Computed values

optB88-vdW run on Rh3Mo2Mg [P4/mmm, No. 123] (remark: doubtful: it includes the strain energy of another functional's geometry) finished: E_f = -0.3 eV per atom